Calculated properties

amorphous SiO2 with 4.1 OH/nm², RuO4 adsorbed on a full inhibitor layer of 1,2,4-triazole (bound by triazole + OH* → C2H2N3* + H2O; 3.4 per nm²), less one molecule per cell,, slab cell with a surface area of 1.45 nm² / transition-state theory on HSE06-D3(BJ)//r2SCAN+rVV10 (remark: not checked against measurements; one patch of a glass that a learned potential made; the slab has a lower form; with estimated vibrations) / Arrhenius activation energy for molecular desorption (250 °C) 0.43 eV / log10[k_des,mol (s⁻¹)] at 150 °C 10.2 / log10[k_des,mol (s⁻¹)] at 250 °C 11.2 / log10[k_des,mol (s⁻¹)] at 350 °C 11.9
amorphous Si3N4 with 4.3 NH2 and 4.3 NH per nm², MoO2Cl2 adsorbed on a full inhibitor layer of butanoic acid (bound by nPrCOOH + NH2* → C4H7O2* + NH3; 4.3 per nm²), less one molecule per cell,, 1.16 nm² cell / transition-state theory on optB88-vdW//r2SCAN+rVV10 (remark: not checked against measurements; one patch of a glass that a learned potential made; the slab has a lower form; with estimated vibrations) / Arrhenius activation energy for molecular desorption (400 °C) 0.89 eV / log10[k_des,mol (s⁻¹)] at 250 °C 9.2 / log10[k_des,mol (s⁻¹)] at 400 °C 11.2 / log10[k_des,mol (s⁻¹)] at 550 °C 12.4